crystal, system, theory, remark, change in adsorption energy relative to the clean surface (positive = weaker binding) [eV]
atomic H adsorbed on Mo(321) precovered with 3.0 (CH3)3CN per nm², 1.67 nm² cell, RPBE//rev-vdW-DF2, the same calculation in rev-vdW-DF2 missed its lab check on clean surfaces; the layer has a lower arrangement that the search missed; the search may have missed a lower arrangement of the layer; the clean surface's cell may differ in width, -0.04